DFT results

We ran r2SCAN on a periodically ordered alloy containing 1 Al_Ga per 4 Ga lattice sites in gallium arsenide in F-43m (charge-neutral Ga3AlAs4 cell with P-43m symmetry, sheared on the (111) plane in the [11-2] direction, remaining stresses relaxed to zero) and found that its distance between the Ga-As neighbours that the load stretches most (at 17.5% shear strain) is 2.486 Å, its distance between the Ga-As neighbours that the load stretches most (at 21% shear strain) is 2.497 Å, its distance between the Ga-As neighbours that the load stretches most (at 24.5% shear strain) is 2.508 Å, its distance between the Ga-As neighbours that the load stretches most (at 28% shear strain) is 2.519 Å, its distance between the Ga-As neighbours that the load stretches most (at 31.5% shear strain) is 2.531 Å and its distance between the Ga-As neighbours that the load stretches most (at 35% shear strain) is 2.541 Å.